DFT results

| crystal | space group | functional | remark | result |
|---|---|---|---|---|
| 1T-lithium titanium disulfide | #164 | r2SCAN | the magnetic order is undecided | total magnetic moment per atom 0.22 μB/atom |
| MnCo5Ge2 | I4/mmm | r2SCAN | - | formation enthalpy -0.03 eV/atom |